Formula & Symmetry & System & Theory & Remark & Result \\
\hline
AuIn4 & Ccce & - & MACE-MPA-0 (machine-learned potential) & - & lowest optical phonon at the zone centre (negative if imaginary) 32.29 cm⁻¹ \\
SrRu$_{2}$PbO$_{6}$ & P4/mmm, #123 & P = 2 GPa & DFT (PBEsol) & - & density of states within about 0.2 eV of the Fermi level 1.024 states/eV per atom \\
SnGe3 & R3m & - & PET-OMat-S (machine-learned potential) & - & volume 27 Å³/atom \\
TaW$_{2}$MoN$_{4}$ & P$\bar{3}$m1, #164 & biaxially strained by -0.8% in the (0001) plane & DFT (r2SCAN) & - & density of states within about 0.2 eV of the Fermi level 0.405 states/eV per atom; energy relative to the unstrained cell 3.182 meV/atom; mean in-plane stress, positive in tension -5.963 GPa \\
Ga2Al3P4As & R3m & - & PET-MAD-S 1.6 (machine-learned potential) & - & formation energy -0.6 eV/atom \\
CsCl-type LiHg & Pm-3m & - & DFT (PBE) & - & elastic constant C44 24.73 GPa; Poisson's ratio (Hill average) 0.276; longitudinal speed of sound in a polycrystal 2.425 km/s; transverse speed of sound in a polycrystal 1.349 km/s; elastic Debye temperature 168.9 K \\
Bi$_{5}$Sb$_{3}$ & R3m, #160 & -1.6% uniaxial deformation along [11$\bar{2}$0] & DFT (PBE) & - & calculated band gap 0.0 eV \\
MnHg2Ga2 & Fmmm & -3.6% biaxial strain in the (001) plane & DFT (PBEsol) & not the ground state & volume 19 Å³/atom \\
HfTiN & Pmn2$_{1}$, #31 & - & PET-OMAD-S (machine-learned potential) & - & volume 14 Å³/atom \\
Sr$_{2}$FeO$_{3}$Cl & P4/nmm, #129 & in the ferromagnetic phase & hybrid DFT (HSE06) & - & magnetic moment 0.7 μB/atom \\
RuNiCoAl$_{2}$ & I4mm, #107 & - & MACE-MPA-0 (machine-learned potential) & - & shear modulus (Hill average) 43.23 GPa; Young's modulus (Hill average) 119.2 GPa; elastic constant C11 173.6 GPa; elastic constant C12 172.3 GPa; elastic constant C13 135.7 GPa; elastic constant C33 247.9 GPa \\
Pb$_{3}$Nb$_{2}$O$_{8}$ & C2, #5 & - & PBE+U & - & electron effective mass 1.00 m_e \\
VMoGeSi$_{3}$ & Amm2, #38 & P = 3 GPa & DFT (r2SCAN) & - & density of states within about 0.2 eV of the Fermi level 0.340 states/eV per atom \\
CaSO$_{4}$ & F$\bar{4}$3m, #216 & +1% uniaxial deformation along [111] & RPBE & doubtful & hole mass (harmonic mean over directions) 4.209 m_e \\
Sc10CrBi5 & I422 & - & DFT (PBE) & - & magnetic moment 0.0 μB/atom \\
LiRhAl$_{2}$ & Fm$\bar{3}$m, #225 & - & revPBE & - & density of states within about 0.2 eV of the Fermi level 0.372 states/eV per atom; mean Fermi velocity 8.085 10⁵ m/s \\
In$_{3}$AlN$_{3}$As & Pm, #6 & - & DFT (PBEsol) & - & formation energy -0.1 eV/atom \\
In$_{3}$ClBr$_{2}$ & P$\bar{6}$m2, #187 & - & DFT (PBE) & - & hole mass (harmonic mean over directions) 0.230 m_e \\
RbBaI$_{3}$ & Pnma, #62 & - & DFT (PBEsol) & - & volume 45 Å³/atom \\
InSe & - & atomically thin sheet, biaxial strain ε$_{∥}$ = -0.75% & PW91 & - & electron effective mass 0.18 m_e \\
Ti$_{2}$O$_{3}$ & R$\bar{3}$c, #167 & with the lattice vectors of Fe$_{2}$O$_{3}$ & DFT (PBE) & doubtful & density of states within about 0.2 eV of the Fermi level 0.318 states/eV per atom \\
SnSi$_{7}$C$_{4}$Ge$_{4}$ & P3m1, #156 & P = 5 GPa & DFT (PBEsol) & doubtful: the cells may differ in a second way, such as a distortion that only some of them made, so their differences needn't come from the stated change & volume 14 Å³/atom \\
ZrSiO$_{4}$ & Cmmm, #65 & - & r2SCAN+D3(BJ) & - & calculated smallest direct gap 1.967 eV \\
CdCl2 & R-3m & on the lattice of CdBr2 & rev-vdW-DF2 & - & bulk modulus 6 GPa \\
Zn$_{4}$SSe$_{2}$Te & I$\bar{4}$, #82 & +2.25% uniaxial deformation along [100] & DFT (LDA) & - & calculated band gap 0.9 eV \\
BaZrGe2O7 & Imma & - & DFT (PBEsol) & - & formation energy -2.4 eV/atom \\
Pt3Zn3AlPb & Amm2 & - & DFT (PBE) & - & volume 17 Å³/atom \\
Sr$_{2}$ScReO$_{6}$ & Fm$\bar{3}$m, #225 & - & PW91 & - & density of states within about 0.2 eV of the Fermi level 0.421 states/eV per atom \\
Ge$_{5}$SiN$_{8}$ & I$\bar{4}$, #82 & - & DFT (PBEsol) & - & lattice constant a 6.770 Å; lattice constant c 6.712 Å; density 5.434 g/cm³; mean distance to the nearest neighbour 1.806 Å; shortest distance from N to its first shell of neighbours 1.756 Å; longest distance from N to its first shell of neighbours 1.862 Å \\
PtPdSnSi & Pmc2$_{1}$, #26 & - & DFT (PBEsol) & - & volume 17 Å³/atom \\
Sn3S2Se4 & - & sheet & DFT (r2SCAN) & doubtful & electron effective mass 0.33 m_e \\
In$_{3}$AlP$_{4}$ & R3m, #160 & - & DFT (PBEsol) & - & volume 24 Å³/atom \\